Within r2SCAN+rVV10, tin bismuth fluoride (Sn2BiF) [P1] is found to have a formation energy of -0.9 eV/atom.
Within r2SCAN+U, lanthanum nickel indium oxide (La2NiInO6) [P21/m] is found to have a formation energy of -2.6 eV/atom.
manganese fluorotitanate [R-3] was studied in r2SCAN+U, where its formation energy equals -3.4 eV/atom.
CoGaNbO6 [Pna21] was studied in r2SCAN+U, where its formation energy equals -1.9 eV/atom.
InIrO [R-3] (no spin) was studied in r2SCAN, where its formation energy equals -1.0 eV/atom.
layered perovskite Sr2RuO4 [I4/mmm] was studied in r2SCAN, where its formation energy equals -2.4 eV/atom.
Within r2SCAN, TiMo3Sn2 intermetallic [P-3m1] is found to have a formation energy of 0.1 eV/atom.
yttrium zirconium telluride (YZr2Te3) [P63/mmc] was studied in r2SCAN+rVV10, where its formation energy equals -1.1 eV/atom.
Within r2SCAN+U, Ni3Sb2O8 [Cm] is found to have a formation energy of -1.1 eV/atom.
Within r2SCAN+U+rVV10, nickel molybdenum chloride (Ni2Mo2Cl11) [P-1] is found to have a formation energy of -1.1 eV/atom.
BaV3NS4 [C2/m] was studied in r2SCAN, where its formation energy equals -1.5 eV/atom.
Ba2La4Al3Ti2WO18 [P-3] was studied in HSE06, where its formation energy equals -3.2 eV/atom.